Calculated properties

MS2 gives α-tin a density of states within about 0.4 eV of the Fermi level of 0.075 states/eV per atom. HSE06 gives L10 IrMn in P4/mmm (+2.25% uniaxial strain along [001], other dimensions held) a density of states within about 0.4 eV of the Fermi level of 0.676 states/eV per atom, a spin polarisation near the Fermi level of -25.05 % and a largest spin moment on one atom of 4.267 μB.